Calculated properties

At the DD-r2SCAN level, copper at the silicon position (Cu_Si) in 3C-SiC in #216 (spin magnetic moments of 2 and 3 μB in charge states +1 and 0, respectively) (remark: the spin is unsure; such values missed their lab check) shows an emission bandwidth at 0 K for electron capture by a center of charge +1 of 0.31 eV.